Simulation summary

ZnHfO3 (P21, #4)
functional: r²SCAN
mass per unit volume: 8.36 g/cm³
energy relative to competing phases: 43 meV per atom
E_coh: 6.16 eV per atom

Tb2CdGe2 (P4/mbm, #127)
functional: r²SCAN
mass per unit volume: 8.53 g/cm³
energy relative to competing phases: -43 meV per atom
total density of states (TDOS) at EF: 0.28 per eV per atom